## Ba2Pd6GaSn [#12]
r2SCAN results
n(Ga 4p) per atom summed over filled states: 2.3
EF-referenced center of mass of the occupied Ga 4p partial DOS: -2.71 eV
n(Sn 5s) per atom summed over filled states: 1.4
EF-referenced center of mass of the occupied Sn 5s partial DOS: -8.01 eV
n(Sn 5p) per atom summed over filled states: 2.9
EF-referenced center of mass of the occupied Sn 5p partial DOS: -2.91 eV

## KCdBr2F [P21/m]
r2SCAN+rVV10 results
n(K 3p) per atom summed over filled states: 6.0
potassium 3p band centre (filled states only, valence band top at zero): -11.04 eV
n(Cd 4d) per atom summed over filled states: 10
cadmium 4d band centre (filled states only, valence band top at zero): -6.64 eV
n(Br 4p) per atom summed over filled states: 5.6
bromine 4p band centre (filled states only, valence band top at zero): -1.18 eV

## HfPt3Zn2 [#164]
r2SCAN results
n(Hf 5d) per atom summed over filled states: 3.1
EF-referenced center of mass of the occupied Hf 5d partial DOS: -3.77 eV
n(Pt 5d) per atom summed over filled states: 9.1
EF-referenced center of mass of the occupied Pt 5d partial DOS: -3.75 eV
n(Zn 3d) per atom summed over filled states: 10
EF-referenced center of mass of the occupied Zn 3d partial DOS: -7.58 eV

## PtZn8Ga2 [#12]
r2SCAN results
n(Ga 4p) per atom summed over filled states: 3.2
EF-referenced center of mass of the occupied Ga 4p partial DOS: -3.76 eV

## LaPd2Al3 [Cmcm]
r2SCAN results
n(Al 3p) per atom summed over filled states: 2.1
EF-referenced center of mass of the occupied Al 3p partial DOS: -3.11 eV

## C14H14B2N2NiO8S4 [P-1]
r2SCAN+rVV10 results
n(N 2p) per atom summed over filled states: 2.9
nitrogen 2p band centre (filled states only, valence band top at zero): -7.60 eV
n(H 1s) per atom summed over filled states: 0.5
hydrogen 1s band centre (filled states only, valence band top at zero): -7.81 eV
n(Ni 3d) per atom summed over filled states: 8.7
nickel 3d band centre (filled states only, valence band top at zero): -1.56 eV

## Th4P3S [#166]
r2SCAN results
n(Th 6d) per atom summed over filled states: 2.7
EF-referenced center of mass of the occupied Th 6d partial DOS: -3.29 eV
n(Th 5f) per atom summed over filled states: 0.6
EF-referenced center of mass of the occupied Th 5f partial DOS: -1.98 eV
n(P 3p) per atom summed over filled states: 3.6
EF-referenced center of mass of the occupied P 3p partial DOS: -3.25 eV

## MgFeBr4 [C2/m]
r2SCAN+U+rVV10 results
n(Fe 3d) per atom summed over filled states: 6.2
iron 3d band centre (filled states only, valence band top at zero): -3.52 eV
n(Br 4p) per atom summed over filled states: 5.6
bromine 4p band centre (filled states only, valence band top at zero): -2.11 eV

## Ba6Tl5 [#71]
r2SCAN results
n(Ba 5p) per atom summed over filled states: 6.0
EF-referenced center of mass of the occupied Ba 5p partial DOS: -14.50 eV
n(Tl 6s) per atom summed over filled states: 1.8
EF-referenced center of mass of the occupied Tl 6s partial DOS: -6.41 eV
n(Tl 6p) per atom summed over filled states: 2.7
EF-referenced center of mass of the occupied Tl 6p partial DOS: -1.12 eV

## SrCa2Ni [#12]
r2SCAN results
n(Ni 3d) per atom summed over filled states: 9.1
EF-referenced center of mass of the occupied Ni 3d partial DOS: -1.40 eV

## Cu3CrTe2S2 [#35]
r2SCAN results
n(Te 5p) per atom summed over filled states: 4.4
EF-referenced center of mass of the occupied Te 5p partial DOS: -3.00 eV
n(S 3p) per atom summed over filled states: 4.7
EF-referenced center of mass of the occupied S 3p partial DOS: -4.07 eV

## Cs5Cu3I2Cl6 [Cmcm]
r2SCAN+rVV10 results
n(Cl 3p) per atom summed over filled states: 5.7
chlorine 3p band centre (filled states only, valence band top at zero): -3.47 eV